Calculated properties

Q: What does DFT (PBE) give for In4P3Sb in Amm2, orthorhombic (uniaxial [010] strain of -1.2%)?
A: The longest P–neighbour distance in the first coordination sphere is 2.650 Å and the ⟨ε⊥⟩ is 0.321 %.

Task: estimate the DFT-LDA result for alpha-Y (uniaxial [11-20] strain of -0.75%).
Answer: density of states N(E) averaged over approximately EF ± 0.2 eV 1.903 states/eV per atom, average electron speed at the Fermi level 2.598 10⁵ m/s, ΔE vs. the undeformed cell 0.327 meV/atom and σ_uniaxial (tensile > 0) -0.491 GPa

Q: What does RPBE give for W7Mo in C2/m, monoclinic?
A: The ΔHf is 0.00 eV/atom.

Q: What does DFT (PBEsol) give for CoZrNi2Si4 in Pm, monoclinic?
A: The density of states N(E) averaged over approximately EF ± 0.2 eV is 0.452 states/eV per atom.

Q: What does DFT-LDA give for PdTl2Si2 in P-3m1, trigonal?
A: The computed E_gap is 0.00 eV.

Q: What does rSCAN give for HfTi2TaSi8 in Pm, monoclinic?
A: The density of states N(E) averaged over approximately EF ± 0.4 eV is 0.348 states/eV per atom.

Q: What does MACE-MPA-0 (machine-learned potential) give for Mo3NbS8 in P-6m2, hexagonal (remark: doubtful: it includes the strain energy of another functional's geometry)?
A: The ΔHf is -0.87 eV/atom.

Task: estimate the PET-OMAD-S (machine-learned potential) result for Mg2ZnO3 in P-3m1, trigonal (biaxial ε∥ = -1%, (0001) plane).
Answer: ΔE vs. the undeformed cell 1.750 meV/atom and mean in-plane stress σ∥ (positive = tensile) -2.581 GPa